Calculated properties

[PBEsol ΔSCF on r2SCAN geometries] zinc-blende ZnSe in F-43m, zinc-site lithium complexed with a vacant zinc site, charge -1, atom: Li with 4 Se at 2.44 to 3.13 Å, part of the defect (remark: such values missed their lab check, which had only other elements): Li 1s BE shift referenced to the lithium-on-zinc defect with charge -1 = 0.85 eV
[PBEsol ΔSCF on r2SCAN geometries] diamond-cubic germanium in Fd-3m, tin on a lattice site complexed with the lithium interstitial, at the measured lattice, charge +1, atom: Li with 9 Ge at 2.53 to 2.88 Å and 1 Sn at 2.89 Å, part of the defect (remark: such values missed their lab check, which had only other elements; one k-point can split like atoms by about 0.3 eV): Li 1s XPS chemical shift vs. interstitial Li (q = +1) = -0.01 eV
[HSE06 ΔSCF on r2SCAN geometries] wurtzite gallium mononitride, gallium-site boron complexed with the lithium interstitial, charge +1, atom: Li with 5 N at 1.87 to 2.29 Å, 1 B at 2.11 Å and 5 Ga at 2.25 to 2.54 Å, part of the defect (remark: such values missed their lab check, which had only other elements): Li 1s BE shift referenced to the lithium-on-gallium defect with charge -2 = 3.78 eV
[r2SCAN ΔSCF] β-gallium sesquioxide in C2/m, oxygen-site fluorine complexed with gallium-site lithium, charge -1, on the O site with 3 Ga at 1.84 to 1.94 Å and the Ga site with 4 O at 1.84 to 1.87 Å, atom: Li with 3 O at 1.84 to 1.90 Å and 1 F at 1.98 Å, part of the defect (remark: such values missed their lab check, which had only other elements): Li 1s BE shift referenced to the lithium-on-gallium defect with charge -2 = 0.04 eV, initial-state contribution to the Li 1s core-level shift relative to substitutional Li on the Ga site in charge state -2 = 0.09 eV, final-state relaxation contribution to the Li 1s BE shift (reference: Li on the Ga sublattice at charge -2) = -0.05 eV